At the r2SCAN+rVV10 level, MnPtO3 in R-3 shows a crystal density of 8.84 g/cm³, a formation energy with respect to competing phases of 248 meV atom⁻¹ and a cohesive energy (E_coh) of 4.83 eV per atom.

According to r2SCAN, aluminum rhenium oxide (Al2ReO6) in P-31m, #162 has a maximum local moment m_max of 0.52 μ_B, a saturation magnetization of 0.14 T, an absolute spin polarisation at the Fermi level of 100 % and an energy advantage of parallel spin alignment over the best alternative arrangement of 27 meV per magnetic atom.